Calculated properties

Calculations on a Ba dopant on a Sr site (Ba_Sr) in SrAl4 (I4/mmm, #139) (1 in 5) with LAK yield a density of states within about 0.4 eV of the Fermi level of 0.237 states/eV per atom.

With r2SCAN, we obtain for In2AlP3 (P3m1) a calculated smallest direct gap of 1.754 eV.

Calculations on the (001) surface of SiGe (Pmma) (11.1 Å film, hydrogen-capped) with PBEsol yield an ionization potential of 4.7 eV.

Calculations on a Co dopant on a Ni site (Co_Ni) (6-fold site) in LaFeNi4 (P-6m2, #187) (8.33% Co) with PBEsol yield a lattice constant a of 4.950 Å, a lattice constant c of 3.926 Å, a mean distance from the doped site to its 6 nearest neighbours of 2.429 Å and a change in volume per atom of -0.018 %.

With PBE, we obtain for a Sb dopant on a S site (Sb_S) (site 3 of 5) in Zn6S5Se (P3m1, #156) (1 in 20) (remark: doubtful: the moment doesn't fit the electron count, so bands are partly filled on this k-mesh) a net spin moment of the cell of 0.558 μB and a largest spin moment on one atom of 0.134 μB.

Calculations on the (110) face of β-Sn (I41/amd, #141) (8.4 Å film) with LDA (VWN) (remark: doubtful: it includes the strain energy of another functional's geometry) yield a surface energy of 0.7 J/m2. As measured, Sn (I41/amd) has a mean surface energy of 0.685 J/m² (at the melting point).

With SevenNet-l3i5+D3(BJ) (machine-learned potential), we obtain for NaLiBi2O6 (R32, #155) a highest zone-centre vibration of the computed cell of 656.3 cm⁻¹.

Calculations on a freestanding sheet of ordered Bi2S1.5Te1.5 with PBE yield an ionization potential of 5.6 eV.

With PET-OMAD-S (machine-learned potential), we obtain for Ta3WMo2 (Amm2, #38) a formation energy of -0.1 eV/atom.

Calculations on a Si dopant on a Ge site (Si_Ge) in CdGeO3 (R-3c, #167) (1 in 8) with r2SCAN yield a substitution energy of -2.6 eV.

With BLYP, we obtain for a Nb dopant on a Ti site (Nb_Ti) in LiLaTi2O6 (Pmm2, #25) (1 in 8) (remark: doubtful: the moment doesn't fit the electron count, so bands are partly filled on this k-mesh) a net spin moment of the cell of 0.511 μB and a largest spin moment on one atom of 0.074 μB.

Calculations on the (001) face of rutile VO2 (5.6 Å film) with PBEsol yield a magnetic moment of 0.3 μB/atom.

With PBE, we obtain for the (001) face of tetragonal SnF2 (10.3 Å film) (remark: doubtful: it includes the strain energy of another functional's geometry) a surface energy of 0.2 J/m2.

With PBEsol, we obtain for the (10-10) surface of ScAgGe (P-62m) (3.9 Å film) a work function of 4.2 eV.

Calculations on Fe4Pt2NiPdB4 (Amm2) with PET-OMat-S (machine-learned potential) (remark: doubtful: the cells may differ in a second way, such as a distortion that only some of them made, so their differences needn't come from the stated change) yield an energy of mixing from Fe2PtNiB2 and Fe2PtPdB2 in the Fmm2 structure of -18.02 meV/atom.

Calculations on a sheet of 1T-HfSe2 (P-3m1) (1 layer) with r2SCAN+rVV10 yield an electron affinity of 4.9 eV.

With PBE+D3(BJ), we obtain for W4S7Te (P3m1) a lattice constant a of 3.193 Å and a lattice constant c of 24.67 Å.

With r2SCAN, we obtain for a F dopant on an O site (F_O) (site 2 of 4) in Ba2SrHf3O9 (Cmmm, #65) (5.56% F) a lattice constant a of 5.870 Å, a lattice constant b of 17.58 Å, a lattice constant c of 4.156 Å, a mean distance from the doped site to its 2 nearest neighbours of 2.165 Å and a change in volume per atom of 0.415 %.

Calculations on RhCuAl4 (I422, #97) with PBE yield a volume of 15 Å³/atom.

With PBE, we obtain for the (010) face of TaMo4 (Fmmm, #69) (6.7 Å film) (remark: doubtful: it includes the strain energy of another functional's geometry) a surface energy of 2.8 J/m2.

With r2SCAN+D3(BJ), we obtain for Rb2SeBr3Cl3 (R-3m, #166) a density of 3.675 g/cm³, a mean distance to the nearest neighbour of 2.711 Å, a lattice constant a of 7.264 Å, a lattice constant c of 35.36 Å and a mean distance from Rb to its 9 nearest neighbours of 3.589 Å.

Calculations on the (001) surface of rock-salt ScN (Fm-3m) (4.5 Å film) with PBE yield a surface energy of 1.2 J/m2.

With PBE, we obtain for the (11-20) surface of TiRh (P-6m2) (10.0 Å film) a work function of 3.9 eV.

With MACE-MPA-0 (machine-learned potential), we obtain for ordered GaP0.4As0.6 (Imm2, #44) a volume of 22 Å³/atom.

With LDA, we obtain for a neutral Cu monovacancy (V_Cu) in Mg3CuO4 (Pm-3m, #221) (32-atom cell) a density of states within about 0.4 eV of the Fermi level of 0.154 states/eV per atom.

Calculations on SnSi2Ge3N8 (Pm, #6) with r2SCAN yield a mean distance from Ge to its 4 nearest neighbours of 1.849 Å and a mean distance from Si to its 4 nearest neighbours of 1.753 Å.

Calculations on a neutral Te monovacancy (V_Te) in α-TeO2 (24-atom cell) with PBE (remark: doubtful) yield a largest shift of a host atom of 1.127 Å.

With r2SCAN, we obtain for a neutral Si monovacancy (V_Si) in ordered NiGe0.5Si0.5 (Pmm2, #25) (32-atom cell) a density of states within about 0.4 eV of the Fermi level of 0.478 states/eV per atom.

Calculations on 3R-WS2 with PBE0@PBE yield a calculated band gap of 2.0 eV. When WS2 (R3m) is measured, the optical gap is 2.07 eV (3R).

With LDA, we obtain for the (10-10) surface of InAlO3 (P63/mmc) (8.5 Å film) an ionization potential of 6.1 eV.

Calculations on WMoTe4 (P21/m) with LDA (remark: doubtful: it includes the strain energy of another functional's geometry) yield a formation energy of -0.2 eV/atom.

Calculations on a freestanding sheet of Tl2O (R-3m, #166) (1 layer) with r2SCAN+rVV10 (remark: doubtful) yield a hole mass (harmonic mean over directions) of 0.281 m_e.